DFT results

Crystal & Space group & Case & Theory & Remark & Result \\
\hline
monoclinic HfGeSi2O8 & P21, no. 4 & - & r2SCAN & - & V/N 18 A^3/atom \\
orthorhombic K3Cl2Br & Immm, no. 71 & (001) facet, 20.7 Å film & PBE+D3(BJ) & - & electron affinity χ 0.7 eV \\
monoclinic ordered Hf0.5Zr0.5Se2 & C2/m, no. 12 & two-dimensional (2D) nanosheet, 1 layer & LDA & - & calculated energy band gap 0.3 eV \\
rhombohedral NiClI & R3m, no. 160 & two-dimensional (2D) nanosheet, 2 layers & LDA+U & - & maximum atom-resolved spin moment 1.479 Bohr magnetons \\
argutite (GeO2) & - & (100) facet, 17.7 Å film & r2SCAN & - & electron affinity χ 6.0 eV \\
orthorhombic TiZrHf2O8 & Cmm2, no. 35 & neutral missing oxygen atom (v_O) (site 4 of 4), 24-atom cell, from the pure elements & PBEsol & doubtful: it includes the strain energy of another functional's geometry & defect formation energy 6.4 eV \\
hexagonal BN & P-6m2, no. 187 & two-dimensional (2D) nanosheet, 1 layer & r²SCAN+rVV10 & - & direction-averaged hole mass mh (harmonic mean) 0.653 m₀ \\
monoclinic ordered Cd0.8Hg0.2S & Cm, no. 8 & - & PBE & - & lattice constant a 7.290 Å; unit-cell edge length b 4.208 Å; c-axis lattice parameter 17.33 Å \\